DFT results

[r²SCAN molecular dynamics] bare TiN(100) modified by 2:1 O-for-N replacement (2.8/nm²), recoil ejection of TiO3 from the surface, TiO₃ (bridging ligands included) given a 19.26 eV kick normal to and out of the surface, 3 Ti-N and 8 O-Ti bonds to the surface, Ti lying 1.64 Å below the top atom, 0.71 nm² lateral cell, 0 K, one MD run: kinetic energy of the TiO3 along the normal (at 8.57 fs) = 17.47 eV, kinetic energy of the TiO3 along the normal (at 17.62 fs) = 13.76 eV, kinetic energy of the TiO3 along the normal (at 27.25 fs) = 9.97 eV, kinetic energy of the TiO3 along the normal (at 39.85 fs) = 6.62 eV, kinetic energy of the TiO3 along the normal (at 54.91 fs) = 4.28 eV, kinetic energy of the TiO3 along the normal (at 76.51 fs) = 2.58 eV